* monoclinic ZrCS (No. 12), (001)-plane biaxial strain: +1%: DFT-PBE calculated VBM–CBM gap 0.00 eV
* monoclinic Tl2Ga2SbBi3 (No. 6), -3.6% biaxial (001) strain at constant perpendicular cell length: DFT-PBEsol (remark: doubtful) E_strain 25.66 meV per atom
* Ru2P (P-62m): SevenNet-l3i5 (machine-learned potential) elastic constant C44 53.99 GPa, ν_VRH 0.445
* Al3GaP4 (P-43m): HSE06@PBE calculated VBM–CBM gap 2.35 eV
* trigonal Ag9InSnBi (No. 156), (0001)-plane biaxial strain: +1%: DFT-PBE calculated VBM–CBM gap 0.00 eV
* Fe3O4 (Fd-3m), +1.6% biaxial strain in the (110) plane, other dimensions held: DFT-PBEsol (remark: not the ground state) net magnetic moment μ 0.86 μB/atom; vs experiment: unstrained Fe3O4 (inverse spinel, Fd-3m): saturation moment per atom 0.583 μB
* rock-salt SiC (Fm-3m): rSCAN electronic density of states near the Fermi level (within about 0.2 eV) 0.099 states/eV per atom, ΔE relative to the ZB phase 823.0 meV per atom
* hexagonal BN, (0001)-plane biaxial strain: -0.5%: r²SCAN+rVV10 E_strain 1.722 meV per atom, ⟨σ∥⟩ (tension positive) -5.803 GPa
* MnFeNi2 (Pmmm), +2.4% biaxial strain in the (001) plane: DFT-PBEsol (remark: not the ground state) mean atomic volume 11.0 A^3/atom
* orthorhombic ZrGeSi2O8 (No. 35): MACE-MPA-0 (machine-learned potential) (remark: without LO-TO splitting) top zone-centre optical mode 870 cm^-1
* rock-salt SnSb (Fm-3m), -0.5% uniaxial strain along [001]: DFT-PBEsol (remark: without LO-TO splitting) top zone-centre optical mode 96 cm^-1
* In2GaAlN4 (Cm), +1.6% biaxial strain in the (001) plane: PET-OMat-S (machine-learned potential) mean atomic volume 13.7 A^3/atom